DFT-r2SCAN predicts that orthorhombic MgSiO3 in #20 has a ρ of 2.58 g/cc, an energy relative to competing phases of 109 meV per atom and an atomization energy per atom of 5.94 eV per atom. Experiment gives MgSiO3 (phase not stated) a density of 3.18 g/cm³ (given as specific gravity).